Simulation summary

Formula  System  Functional  Remark  Result
interstitial oxygen near the SiO2/Si(110) heterointerface  1.2 Å into the Si from interface 2, bonded to 2 Si at charge 0, bonded to 2 Si at charge -2  HSE  one site in one model; one charge is only metastable; its rebonding leaves an atom further out short of a bond; a charge may be bound only by the small cell; this method missed its lab check  E(0/-1) − EV, with EV of Si 3.78 eV; trap level depth Ec − Et for the 0/-1 transition, relative to Ec of silicon -2.66 eV; thermodynamic transition level ε(0/-1) relative to the valence band maximum of amorphous SiO2 7.38 eV; CTL (0/-1) depth below the a-SiO2 CBM 0.09 eV
Si-site vacancy close to the interface of a HfO2/SiO2 bilayer on Si(110)  6.5 Å into the Si from interface 1, the upper (110) face of Si against SiO2, at a site bonded to 4 Si  TASK  one site in one model; a nearby site is lower; a lower state of another sort isn't counted; the same calculation in HSE06 missed its lab check  E(-1/-2) − EV, with EV of Si 0.74 eV
vacant O site near the interface of the ZrO2/SiO2 stack on the (001) face of Si  0.1 Å into the amorphous ZrO2 from interface 3, the second interface of SiO2 with ZrO2, at a site bonded to 1 Si + 2 Zr  HSE  one site in one model; one charge is only metastable; this method missed its lab check  E(+1/0) − EV, with EV of Si -0.73 eV; trap level depth Ec − Et for the +1/0 transition, relative to Ec of silicon 1.85 eV; thermodynamic transition level ε(+1/0) relative to the valence band maximum of amorphous ZrO2 2.57 eV; CTL (+1/0) depth below the a-ZrO2 CBM 2.49 eV; thermodynamic transition level ε(+1/0) relative to the valence band maximum of amorphous SiO2 3.12 eV; CTL (+1/0) depth below the a-SiO2 CBM 4.35 eV
interstitial hydrogen near the Si3N4/Si(111) heterointerface  0.6 Å into the amorphous Si3N4 from interface 1, bonded to 1 N at charge +1, bonded to 1 Si at charge -1  HSE  one site in one model; one charge is only metastable; the glass itself may hold the carrier; its depth differs with its charge; this method missed its lab check  E(+1/-1) − EV, with EV of Si 1.84 eV; trap level depth Ec − Et for the +1/-1 transition, relative to Ec of silicon -0.72 eV; thermodynamic transition level ε(+1/-1) relative to the valence band maximum of amorphous Si3N4 3.34 eV; CTL (+1/-1) depth below the a-Si3N4 CBM 1.11 eV